Formula, Space group, Case, Functional, Remark, Result
PdFe2Cu2Ni2, P-1, -, EAM (force field), -, volume 12 Å³/atom
Pt2NiCu3, C2/m, -, vdW-DF-C09, -, density of states within about 0.2 eV of the Fermi level 0.606 states/eV per atom
Cd4ZnS4Se (100), Imm2, 8.1 Å film, hybrid DFT (HSE06), -, electron affinity 3.9 eV
MnFe4PtNi2, Cm, -, PET-OMat-S (machine-learned potential), without LO-TO splitting, top optical phonon 294 cm-1
LuYO4, Cm, "(010) surface, 7.3 Å film", HSEsol+SOC, -, calculated smallest direct gap 3.973 eV
Y4CSeS, Imma, -, DFT (r2SCAN), -, density of states within about 0.4 eV of the Fermi level 0.495 states/eV per atom; energy of mixing from Y4CS2 and Y4CSe2 in the Cmmm structure 12.72 meV/atom
Sr2Ru3O8, C2/m, "neutral Ru vacancy (site 1 of 2), 26-atom cell, from the pure elements", hybrid DFT (HSE06), doubtful: it includes the strain energy of another functional's geometry, defect formation energy 4.7 eV
h-BN, P63/mmc, "2D slab, 1 layer", rMGGAC, -, ionization energy 6.2 eV
ScZrN2, P4/mmm, -, DFT (r2SCAN), -, lattice constant a 3.214 Å; lattice constant c 4.528 Å
BaCaPt (101), P4/nmm, 12.2 Å film, BEEF-vdW, -, work function 3.1 eV
TiV13Co2, Cm, far pair, PET-MAD-S 1.6 (machine-learned potential), "doubtful: the cells may differ in a second way, such as a distortion that only some of them made, so their differences needn't come from the stated change", interaction energy of the pair (negative for attraction) -0.358 eV
NbPd2Al3, P4/mmm, "substitutional Mn impurity at the Nb site, 1 in 4", HISS, -, density of states within about 0.4 eV of the Fermi level 0.260 states/eV per atom; spin polarisation near the Fermi level -6.18 %; net spin moment of the cell 3.366 μB; largest spin moment on one atom 4.223 μB
In2Ga2STe3 (11-20), R3m, 10.4 Å film, AM05, -, density of states within about 0.2 eV of the Fermi level 0.245 states/eV per atom
Ca2MnO3, P-3m1, -, hybrid DFT (HSE06), -, calculated widest gap near the Fermi level 3.601 eV; calculated gap between filled and empty levels 3.601 eV; largest spin moment on one atom 4.572 μB
Rb4K2AsP, C2/m, -, DFT-PBEsol, -, volume 38 Å³/atom
MgHgI2, -, "(11-20) thin film, about 8 Å thick (on the ordered crystal's own axes)", HISS, -, ionization energy 5.3 eV